Calculated properties

monoclinic hafnia, carbon-vacancy pair (CO–VO), on the O site with 4 Hf neighbours at a mean 2.20 Å and the O site with 3 Hf neighbours at a mean 2.08 Å, net spin 0 μB at charge +2 and 1 μB at charge +1, in a metastable form at charge +2 by HSE06 hybrid DFT (remark: one charge is never the lowest (negative U)) -> (2+/+) level relative to the valence band maximum 1.92 eV, (2+/+) level's depth below the conduction band minimum 3.80 eV
α-Al2O3 (R-3c), Cl on O's site next to Ge on Al's site, in its lowest form at each charge by r2SCAN meta-GGA (remark: not checked against measurements) -> (0/−) level relative to the valence band maximum 6.16 eV, linear pressure coefficient of ε(0/-1) − E_VBM 21 meV/GPa, pressure coefficient of the (0/-1) transition level relative to the conduction band, as depth below the CBM 29 meV/GPa
HZO (Pc), oxygen interstitial (O_i), net spin 0 μB at charge +2 and 1 μB at charge +1, in a metastable form at charge +1 by DD-r2SCAN (remark: one charge is never the lowest (negative U)) -> (2+/+) level relative to the valence band maximum 1.70 eV, (2+/+) level's depth below the conduction band minimum 4.63 eV
4H-SiC (P63mc), C on Si's site next to interstitial F, on the hexagonal site of Si, net spin 1 μB at charge 0 and 0 μB at charge -1, in a metastable form at charge -1 by HISS (remark: one charge is never the lowest (negative U); the pair isn't bound at some charges; this method missed its lab check) -> (0/−) level relative to the valence band maximum 3.32 eV, (0/−) level's depth below the conduction band minimum 0.36 eV
aluminum nitride, titanium on the aluminum site (TiAl), net spin 1 μB at charge 0 and 2 μB at charge -1 by r2SCAN meta-GGA (remark: this method missed its lab check) -> (0/−) level relative to the valence band maximum 4.38 eV, (0/−) level's depth below the conduction band minimum 0.52 eV